DFT results

zinc-blende CdS in F4̄3m, biaxial ε∥ = -0.75%, (111) plane by DFT-PBEsol → theoretical bandgap 0.97 eV [experimental value: unstrained CdS (β, zincblende, F-43m): band gap 2.5 eV]
tetragonal ordered Mg₀.₅Zn₀.₅O in P4/mmm by PBEsol+D3(BJ) → theoretical bandgap 1.67 eV [experimental value: Mg0.5Zn0.5O (alloy): band gap 4.5 eV (film)]
tetragonal intermetallic Sc₂Co in I4/mcm by DFT-PBE → theoretical bandgap 0.00 eV
rhombohedral NaN₃, uniaxial [0001] strain of +3%, laterally clamped by mBJ → theoretical bandgap 5.37 eV
cubic perovskite CsCaF₃ in Pm3̄m by r²SCAN+rVV10 → theoretical bandgap 8.01 eV
rock-salt CaS in Fm3̄m, biaxial ε∥ = +1.6%, (111) plane by PBE+D3 → theoretical bandgap 2.28 eV [experimental value: unstrained CaS (Fm-3m): band gap 4.41 eV]
Nb in Im-3m, at 3 GPa by DFT-PBEsol → theoretical bandgap 0.00 eV [experimental value: Nb (Im-3m) at ambient pressure: band gap 0 eV (a metal, no gap)]
cubic C in Fd3̄m by GLLB-SC → theoretical bandgap 5.38 eV [experimental value: band gap 5.4 eV (diamond, 298 K)]
wurtzite BP, biaxial ε∥ = -1.2%, (112̄0) plane by DFT-HSE06 → theoretical bandgap 1.56 eV [experimental value: unstrained BP (adamantine, F-43m): band gap 2.0 eV (300 K)]
cubic MgS₂ (magnesium sulfide) in Pa3̄ by HSE06@PBE → theoretical bandgap 3.53 eV
GaSb-I by r²SCANh → theoretical bandgap 1.01 eV [experimental value: band gap 0.72 eV (sphalerite, at Γ)]
hexagonal Rb₃Sb (rubidium antimonide) in P6₃/mmc, with the lattice vectors of K₃Sb by HSE06@PBE → theoretical bandgap 0.82 eV [experimental value: unstrained Rb3Sb (β, cubic): band gap 1.0 eV]